When a single Hf adatom at a B step (with a triangular microfacet) of Ag(111) is calculated with transition-state theory on r2SCAN+rVV10 (remark: this method missed its lab check on barriers; a lower route may have been missed; the adatom is metastable, as it's lower once it enters or rearranges the surface; the prefactor is assumed, and may be tenfold off; only a scale, as the barrier is under 3 kT), the single-path rate of adatom descent at the step via atomic exchange at 25 °C is 1.2e+11 s⁻¹, the single-path rate of adatom descent at the step via atomic exchange at 100 °C is 1.9e+11 s⁻¹, the single-path rate of adatom descent at the step via atomic exchange at 250 °C is 3.4e+11 s⁻¹ and the single-path rate of adatom descent at the step via atomic exchange at 400 °C is 4.6e+11 s⁻¹. When a surface Ir atom (bonded to 9 Ir, and to C and Ir of the adsorbate; 0.2 Å above the adsorbate-free surface's top heavy atom) beside intact adsorbed (1,5-cyclooctadiene)(ethylcyclopentadienyl)iridium on bare Ir(111) (coverage 0.63 per nm²) is calculated with r2SCAN ΔSCF on r2SCAN+rVV10 geometries (remark: its lab check passed, but had no case like this; partly dissociated, with a bond stretched by over 18%), the Ir 4f7/2 BE (vs. E_F, one-point calibration to experiment) is 60.51 eV, the Ir 4f7/2 BE shift from the substrate signal is -0.30 eV, the Ir 4f7/2 CLS in the initial-state approximation, relative to the substrate peak is -0.47 eV and the Ir 4f7/2 core-level shift from the substrate line (final-state part only) is 0.17 eV. When an N atom (bonded to 3 H, and to Co of the surface) of intact adsorbed NH3 on adsorbate-free Co (0001) facet (adsorbate coverage of 1.19 per nm²) is calculated with PBEsol ΔSCF on r2SCAN+rVV10 geometries, the N 1s BE (vs. E_F, one-point calibration to experiment) is 399.93 eV. We ran DFT-r2SCAN on an O atom (bonded to 4 In at 2.10 to 2.54 Å) in amorphous In2O3 (a-In2O3) (quenched structure 5, no defects) (remark: such values missed their lab check; a learned potential made the glass) and found that its ¹⁷O quadrupole coupling constant (C_Q) is 3.35 MHz and its electric-field-gradient (EFG) asymmetry η is 0.53. We ran DD-PBE0 on HSE06 geometries on Fe on Ga's site in β-Ga2O3 [C2/m] (charge -1, spin 2, on the Ga site with 6 O at a mean 2.00 Å, about Cs symmetry, nucleus: Ga with 6 O at 1.95 to 2.10 Å, 3.11 Å from the atom with the most spin, mean of 2 alike) and found that its ⁶⁹Ga quadrupolar coupling constant C_Q is 13.5 MHz and its ∫(ρ↑ − ρ↓) dV over the atom's Voronoi cell is 0.001 electrons. We ran RPBE//rev-vdW-DF2 on Ni(PF3)4* → Ni(PF3)3* + PF3* over NiSi(111) terminated by Ni and Si, N(CH3)2 precoverage 2.6 nm⁻² (1.54 nm² surface supercell) (remark: no saddle was found on the path; the reactant is unbound in this method, so this means little) and found that its energy of the highest point on the proposed path relative to the adsorbed reactant is 1.54 eV. We ran DFT-r2SCAN on crystalline InGaZnO4 (R3m) at a substitutional B doping level of 1.4×10²¹/cm³ (Zn-site fraction 11.1%) (Ga and Zn ordered into separate layers, periodic C_1h impurity centers in the neutral charge state, lattice vectors from r2SCAN before doping, SOC off) (remark: the same calculation in HSE06 missed its lab check; another form is close in energy, and other methods may prefer it) and found that its m*_opt ∥ c (undoped host, rigid bands, same n) is 0.519 m_e and its optical effective mass perpendicular to the c axis (undoped host, rigid bands, same electron concentration) is 0.444 m_e. We ran r2SCAN+rVV10//rev-vdW-DF2 on SiCl(CH3)3* dissociation into SiCl(CH3)2* and CH3* on Cu(111) (remark: the same calculation in rev-vdW-DF2 missed its lab check; a lower path, on which other bonds change too, may exist; only an estimate, as no saddle converged) and found that its activation energy (E_a) relative to the adsorbed reactant state is 1.26 eV and its energy of the activated complex relative to the reactant in the gas phase is 0.68 eV. We ran DFT-r2SCAN on ZnTe (F-43m) with Na replacing 3.12% of the Zn atoms (5.6×10²⁰ cm⁻³) (neutral dopants in a periodic supercell, lattice constants fixed at the undoped r2SCAN+rVV10 values, without SOC) (remark: not checked against measurements) and found that its band velocity at the Fermi surface normalized to the undoped band's (corrected for the dopant array's band folding) is 0.91, its spectral weight of the band crossing E_F after unfolding is 88 %, its Na character of the band at the Fermi surface is 0.2 % and its host band weight on the substitution site before doping (at the Fermi surface) is 0.5 %. We ran rev-vdW-DF2 with spin-orbit coupling on a 6-layer stack of BN in Ab Bc Ab Ca Bc Ca stacking (site letters run upward through the stack, cations lowercase and anions uppercase) (remark: not checked against measurements) and found that its VBM weight on layer 6 from the bottom is 5 %, its E_C(M) − E_vac,top is -1.925 eV, its proportion of the conduction-band-edge state localised in layer 1 from the bottom is 7 %, its proportion of the conduction-band-edge state localised in layer 2 from the bottom is 47 %, its proportion of the conduction-band-edge state localised in layer 3 from the bottom is 29 % and its proportion of the conduction-band-edge state localised in layer 4 from the bottom is 13 %. We ran optB88-vdW//rev-vdW-DF2 on CH2CH2I* on PF3-precovered Ru(0001), 2.9 PF3 nm⁻² (1.02 nm² surface supercell) (remark: the same calculation in rev-vdW-DF2 missed its lab check on clean surfaces; an adsorbed state may be short-lived) and found that its formation energy w.r.t. CH4(g) + HI(g) + H2(g) is 0.23 eV. When rhodium diffusing interstitially in hafnium boride HfB2 [P6/mmm, No. 191] is calculated with PBEsol on r2SCAN geometries (remark: not checked against measurements; may not be converged with the cell's size), the solution energy at the highest saddle point, relative to bulk Rh is 11.21 eV. When a C atom (in C2H6Ga; bonded to 3 H and Ga; one of 2 alike) of the adsorbed product of the step O-H* + GaMe3 → O-GaMe2* + CH4 on hydroxylated monoclinic ZrO2(-111), with 2.3 terminal OH, 2.3 bridging OH and 2.3 H2O per nm² (coverage 0.75 per nm²) is calculated with HSE06 ΔSCF on r2SCAN+rVV10 geometries (remark: not checked against measurements; the product may have lower forms), the C 1s CLS (ref.: C bonded to 3 H and Ga in GaMe3 gas) is -1.30 eV. When reacted MoO2Cl2 (split into ClMoO2 (on Ni) and Cl (on Ni)) on bare Ni(111) (coverage 1.20 per nm²) is calculated with r2SCAN on r2SCAN+rVV10 geometries (remark: other products may be lower), the Φ (with adsorbate) is 5.19 eV. When an O atom (bonded to 2 Ga and 1 Zn at 1.85 to 1.94 Å) in a-InGaZnO (In:Ga:Zn = 1:4:1) (quenched structure 8, no defects) is calculated with DFT-r2SCAN (remark: such values missed their lab check; a learned potential made the glass), the ¹⁷O quadrupole coupling constant (C_Q) is 4.60 MHz and the electric-field-gradient (EFG) asymmetry η is 0.31. When Mg at the Σ13 (510)[001] symmetric tilt grain boundary in fcc Al (one solute atom per 1.22 nm²) is calculated with DFT-r2SCAN (remark: not checked against measurements), the ΔE_seg,FS from substitutional bulk Al, minimum-energy site on either fracture surface, negative if bound is -0.39 eV.